Crystal	Space group	Case	Theory	Result
Hf₄N₅	I4/m	boron on the nitrogen site (B_N) (4-fold site), sublattice concentration 1/20	r²SCAN+SOC	density of states within about 0.4 eV of the Fermi energy 0.177 states/eV per atom
As2O3	-	neutral O vacancy (site 2 of 3) in a sheet, 20-atom cell	DFT-HSE06	ionisation energy 5.77 eV